Simulation summary

RbNa2B6O10Br in Pnma by DFT-r2SCAN → electron occupation of the 4p subshell per rubidium atom 6.0, mean energy of the filled rubidium 4p states measured from the valence band edge -8.68 eV, electron occupation of the 2p subshell per boron atom 1.1, mean energy of the filled boron 2p states measured from the valence band edge -5.28 eV, electron occupation of the 2p subshell per oxygen atom 4.9, mean energy of the filled oxygen 2p states measured from the valence band edge -3.18 eV
rhombohedral NdOF by DFT-r2SCAN → electron occupation of the 5d subshell per neodymium atom 1.1, mean energy of the filled neodymium 5d states measured from the valence band edge -2.33 eV, electron occupation of the 2p subshell per oxygen atom 4.9, mean energy of the filled oxygen 2p states measured from the valence band edge -1.06 eV, electron occupation of the 2p subshell per fluorine atom 5.6, mean energy of the filled fluorine 2p states measured from the valence band edge -3.84 eV
Ti4W2C3P3 in C2/c by DFT-r2SCAN → electron occupation of the 3p subshell per phosphorus atom 3.7, centroid of the occupied P 3p PDOS (E_F = 0) -4.13 eV
Hf3Nb2In3 in Immm by DFT-r2SCAN → electron occupation of the 5d subshell per hafnium atom 3.1, centroid of the occupied Hf 5d PDOS (E_F = 0) -1.87 eV, electron occupation of the 4d subshell per niobium atom 4.3, centroid of the occupied Nb 4d PDOS (E_F = 0) -1.75 eV, electron occupation of the 5s subshell per indium atom 1.0, centroid of the occupied In 5s PDOS (E_F = 0) -6.39 eV
BaAg2GaSe4 in I222 by r2SCAN+rVV10 → electron occupation of the 4d subshell per silver atom 9.8, centroid of the occupied Ag 4d PDOS (E_F = 0) -3.88 eV, electron occupation of the 5p subshell per barium atom 6.0, centroid of the occupied Ba 5p PDOS (E_F = 0) -12.36 eV, electron occupation of the 4s subshell per gallium atom 1.0, centroid of the occupied Ga 4s PDOS (E_F = 0) -7.41 eV
VRh6Al in P4/mmm by DFT-r2SCAN → electron occupation of the 3d subshell per vanadium atom 3.7, centroid of the occupied V 3d PDOS (E_F = 0) -2.25 eV, electron occupation of the 4d subshell per rhodium atom 8.2, centroid of the occupied Rh 4d PDOS (E_F = 0) -2.93 eV, electron occupation of the 3p subshell per aluminum atom 2.1, centroid of the occupied Al 3p PDOS (E_F = 0) -3.96 eV
BaAu2Ge2 in I4/mmm by DFT-r2SCAN → electron occupation of the 4p subshell per germanium atom 3.0, centroid of the occupied Ge 4p PDOS (E_F = 0) -3.09 eV
C6H14Cl2CuN6O4 in P21/c by r2SCAN+rVV10 → electron occupation of the 3d subshell per copper atom 9.3, mean energy of the filled copper 3d states measured from the valence band edge -2.17 eV, electron occupation of the 2p subshell per carbon atom 2.1, mean energy of the filled carbon 2p states measured from the valence band edge -6.47 eV, electron occupation of the 2p subshell per oxygen atom 4.7, mean energy of the filled oxygen 2p states measured from the valence band edge -3.82 eV
Cs5Au4F in I4 by DFT-r2SCAN → electron occupation of the 5p subshell per cesium atom 6.0, mean energy of the filled cesium 5p states measured from the valence band edge -7.78 eV, electron occupation of the 5d subshell per gold atom 10, mean energy of the filled gold 5d states measured from the valence band edge -1.40 eV, electron occupation of the 2p subshell per fluorine atom 5.8, mean energy of the filled fluorine 2p states measured from the valence band edge -2.44 eV
Zr3Ir2AuAl3 in P-62m by DFT-r2SCAN → electron occupation of the 3p subshell per aluminum atom 2.4, centroid of the occupied Al 3p PDOS (E_F = 0) -3.32 eV
Li3AuS2 in Ibam by DFT-r2SCAN → electron occupation of the 5d subshell per gold atom 9.6, mean energy of the filled gold 5d states measured from the valence band edge -3.37 eV, electron occupation of the 3p subshell per sulfur atom 5.2, mean energy of the filled sulfur 3p states measured from the valence band edge -2.39 eV
Sr8Ag2Al in Cm by DFT-r2SCAN → electron occupation of the 4d subshell per silver atom 9.9, centroid of the occupied Ag 4d PDOS (E_F = 0) -4.95 eV, electron occupation of the 3p subshell per aluminum atom 3.5, centroid of the occupied Al 3p PDOS (E_F = 0) -0.93 eV
AcAsO3 in P21/m by DFT-r2SCAN → electron occupation of the 4p subshell per arsenic atom 1.7, mean energy of the filled arsenic 4p states measured from the valence band edge -4.01 eV, electron occupation of the 2p subshell per oxygen atom 4.8, mean energy of the filled oxygen 2p states measured from the valence band edge -2.91 eV
Ba6As2PS in P21/c by r2SCAN+rVV10 → electron occupation of the 5p subshell per barium atom 6.0, centroid of the occupied Ba 5p PDOS (E_F = 0) -14.29 eV, electron occupation of the 4s subshell per arsenic atom 1.8, centroid of the occupied As 4s PDOS (E_F = 0) -9.92 eV, electron occupation of the 4p subshell per arsenic atom 4.9, centroid of the occupied As 4p PDOS (E_F = 0) -1.94 eV
LaBN in Cmcm by DFT-r2SCAN → electron occupation of the 5d subshell per lanthanum atom 1.6, centroid of the occupied La 5d PDOS (E_F = 0) -2.99 eV, electron occupation of the 4f subshell per lanthanum atom 0.2, centroid of the occupied La 4f PDOS (E_F = 0) -2.20 eV, electron occupation of the 2p subshell per boron atom 1.9, centroid of the occupied B 2p PDOS (E_F = 0) -3.64 eV
Cr2AgAu9 in P4/mmm by DFT-r2SCAN → electron occupation of the 3d subshell per chromium atom 5.0, centroid of the occupied Cr 3d PDOS (E_F = 0) -1.47 eV, electron occupation of the 4d subshell per silver atom 9.9, centroid of the occupied Ag 4d PDOS (E_F = 0) -4.57 eV, electron occupation of the 5d subshell per gold atom 9.7, centroid of the occupied Au 5d PDOS (E_F = 0) -4.53 eV